Calculated properties

With r2SCAN+rVV10, we obtain for AuPS2 (Cm) a CBM effective mass of 0.40 m₀.
Calculations on TlBC4N4 (thallium tetracyanoborate) (I41/a) with r2SCAN meta-GGA yield a CBM effective mass of 2.90 m₀.
With r2SCAN+rVV10, we obtain for ScSiTe3 (P-31m) a CBM effective mass of 0.66 m₀.
With r2SCAN meta-GGA, we obtain for K4AtO5 (I4) a CBM effective mass of 5.50 m₀.
With r2SCAN meta-GGA, we obtain for Cs2LiRhH6 (P-3m1) a CBM effective mass of 0.82 m₀.
Calculations on Rb3SnS3 (C2/m) with r2SCAN+rVV10 yield a CBM effective mass of 0.98 m₀.
Calculations on Cs2AgNbS4 (Fddd) with r2SCAN+rVV10 yield a CBM effective mass of 2.10 m₀.
With r2SCAN meta-GGA, we obtain for La6RhO12 (R-3) a CBM effective mass of 7.30 m₀.
With r2SCAN+rVV10, we obtain for C18H13Br2Cl (C2) a CBM effective mass of 6.10 m₀.
With r2SCAN+rVV10, we obtain for (BCl3)(BI2Cl) (Pm) a CBM effective mass of 2.80 m₀.
With r2SCAN+rVV10, we obtain for RbScGeSe3 (P21/m) a CBM effective mass of 0.43 m₀.
With r2SCAN meta-GGA, we obtain for CaAl3AmO7 (P21) a CBM effective mass of 22.00 m₀.
With r2SCAN+U, we obtain for Cs2U3TaO12 (C2/m) a CBM effective mass of 36.00 m₀.
Calculations on Nd5As2O10Cl (C2/m) with r2SCAN meta-GGA yield a CBM effective mass of 0.83 m₀.
With r2SCAN meta-GGA, we obtain for LiTl2Pu3O12 (R-3m) a CBM effective mass of 2.80 m₀.
With r2SCAN+rVV10, we obtain for CeOAt (P4/nmm) a CBM effective mass of 4.80 m₀.
With r2SCAN meta-GGA, we obtain for Nd2O3 (neodymium(III) oxide) (Ia-3) a CBM effective mass of 0.57 m₀.
With r2SCAN+rVV10, we obtain for Pb2SiSe4 (P21/c) a CBM effective mass of 0.49 m₀.
With r2SCAN meta-GGA, we obtain for Ba3CaRu2O9 (P-3m1) a CBM effective mass of 2.20 m₀.
Calculations on PuBr2Cl2 (Cmmm) with r2SCAN+rVV10 yield a CBM effective mass of 4.20 m₀.
Calculations on ZnMoTeO6 (P21212) with r2SCAN+rVV10 yield a CBM effective mass of 1.70 m₀.
Calculations on EuGa2Br8 (C2/m) with r2SCAN+rVV10 yield a CBM effective mass of 0.45 m₀.
With r2SCAN+U, we obtain for CaMnF6 (Fm-3m) a CBM effective mass of 3.80 m₀.
Calculations on C15H10MnO7 (C2/c) with r2SCAN+rVV10 yield a CBM effective mass of 4.50 m₀.